Calculated properties

At the RPBE ΔSCF on r2SCAN+rVV10 geometries level, a surface Al atom (bonded to 6 Ru and 4 Al, and to Pt of the adsorbate; 0.2 Å below the adsorbate-free surface's top heavy atom; one of 2 alike) beside intact adsorbed Pt(MeCp)Me3 on clean RuAl(110) surface (surface coverage 1.00 nm⁻²) (remark: its lab check passed, but had no case like this; partly dissociated, with a bond stretched by over 18%; at best metastable, as a reacted form is lower) shows a XPS chemical shift of Al 2p3/2 from the substrate component of 0.18 eV.

According to HSE06 ΔSCF on r2SCAN+rVV10 geometries, a surface Al atom (bonded to 3 O, and to N of the adsorbate; 0.1 Å above the adsorbate-free surface's top heavy atom) beside intact adsorbed NF3 on bare α-Al2O3(0001) (coverage 0.73 per nm²) (remark: its lab check passed, but had no case like this; at best metastable, as a reacted form is lower) has a XPS chemical shift of Al 2p3/2 from the substrate component of 0.24 eV.

According to r2SCAN ΔSCF on r2SCAN+rVV10 geometries, a surface Al atom (bonded to 3 N and H; 0.1 Å below the adsorbate-free surface's top heavy atom) beside reacted SiHMe3 (split into C2H7Si (on Al and N) and CH3 (on Al)) on bare AlN(10-10) (coverage 1.08 per nm²) (remark: its lab check passed, but had no case like this; other products may be lower) has a XPS chemical shift of Al 2p3/2 from the substrate component of 0.39 eV, an Al 2p3/2 BE shift from the substrate line (initial-state part only) of 0.29 eV and an Al 2p3/2 core-level shift from the substrate line (final-state part only) of 0.10 eV.

According to r2SCAN ΔSCF on r2SCAN+rVV10 geometries, a surface Al atom (bonded to 6 Ni and 3 Al, and to O of the adsorbate; 0.2 Å above the adsorbate-free surface's top heavy atom) beside intact adsorbed MoOCl4 on clean NiAl(110) surface (surface coverage 1.08 nm⁻²) (remark: its lab check passed, but had no case like this; may be in another magnetic state; at best metastable, as a reacted form is lower) has a XPS chemical shift of Al 2p3/2 from the substrate component of 0.34 eV, an Al 2p3/2 BE shift from the substrate line (initial-state part only) of 0.34 eV and an Al 2p3/2 core-level shift from the substrate line (final-state part only) of 0.00 eV.